Calculated properties

HoSc2Fe9 (R-3m, no. 166) by DFT-r2SCAN => average volume per atom 14.6 Å3/atom
Pb2Bi2Ti4O13(100) surface (Imm2, no. 44) by DFT-r2SCAN => surface formation energy 0.75 J/m²
Al7Sn2GeSiSb7 (P3m1, no. 156) by r2SCAN+rVV10 => energy above the convex hull of competing phases 29 meV per atom, cohesive energy 3.58 eV per atom
Y7ZrW4N16 (P-1) by DFT-r2SCAN => direction-averaged CLTE at 300 K (full QHA with r2SCAN) 6.0 ppm/K, percentage of the positive CTE contribution offset by negative-Grüneisen modes at 300 K (r2SCAN) 3 %, mean thermal pressure coefficient over 300–1000 K (r2SCAN) 2.76 MPa/K
Cu15O8 (R-3m, no. 166) by DFT-r2SCAN => median-to-maximum ratio of the plasma frequencies along the three principal axes 1, fraction of incident solar radiation absorbed by a flat surface 76 %, luminous transmittance in daylight (10 nm film) 72 %, LSPR quality factor −ε′/ε″ (λ = 633 nm) 0.00, reflectance (633 nm) 23 %, polarization-dependent reflectance difference (633 nm) 1 points
Ta2VRe2 (Cmcm, no. 63) by DFT-r2SCAN => magnetization M 0.00 μB/atom
rutile HfO2, wavelength: 213, thickness: 1200, diameter: 40, bias: 3, gap: HSE06, bands: semilocal by HSE06, with r2SCAN's spin-orbit correction => theoretical absorber energy bandgap (Eg) in the photodiode 5.62 eV
Cu2MgZrO4 (P2/m, no. 10), temperature: 300 by Boltzmann equation in PET-MAD, on a structure that the potential relaxed and DFT didn't => mean LTC at 300 K (phonon Boltzmann equation, machine-learned force field) 7.18 W/m-K, κL along the highest-κL direction (BTE, MLIP, 300 K) 10.26 W/m-K, lowest directional lattice thermal conductivity at 300 K from the Boltzmann transport equation with a machine-learning interatomic potential 4.65 W/m-K, κL anisotropy (max/min) at 300 K from the phonon BTE with an ML potential 2.21, average lattice thermal conductivity without isotope scattering at 300 K from the Boltzmann transport equation with a machine-learned interatomic potential 7.29 W/m-K, average phonon linewidth-to-frequency ratio at 300 K from the Boltzmann transport equation with a machine-learned interatomic potential 2.90 %
Na4Ag2O (P4/nmm) by DFT-r2SCAN => shear modulus G 19 GPa, Young modulus 50 GPa
WSi2N4 (R3m) by DFT-r2SCAN => average volume per atom 10.6 Å3/atom
Li5Si3 (R-3m, no. 166) by DFT-r2SCAN => shear modulus G 23 GPa, Young modulus 55 GPa
Rb8In27Sb19 (R3, no. 146) by r2SCAN+rVV10 => shear modulus G 16 GPa, Young modulus 41 GPa